Calculated properties

Compound	Symmetry	Case	Functional	Result
PtO2(NO2)(NO3)	#14	-	r²SCAN+rVV10	crystallographic density D_x 4.60 g/cc; signed distance to the hull of all other phases (positive above) 22 meV per atom; cohesive energy per atom 3.89 eV/atom
CaMn4C4	#87	(100) facet	r2SCAN meta-GGA	surface energy 1.6 J m-2